1. Sc2MgHfN [P4/mmm]: r²SCAN Hf–N nearest-neighbor distance 2.23 Å, Sc–N nearest-neighbor distance 2.25 Å, Sc–Mg nearest-neighbor distance 3.16 Å
2. C₂₂H₂₄N₂O₆S [P1, No. 1]: r2SCAN+rVV10 C–H nearest-neighbor distance 1.08 Å, C–O nearest-neighbor distance 1.22 Å, O–N nearest-neighbor distance 1.22 Å, C–C nearest-neighbor distance 1.33 Å, O–S nearest-neighbor distance 1.44 Å, C–N nearest-neighbor distance 1.46 Å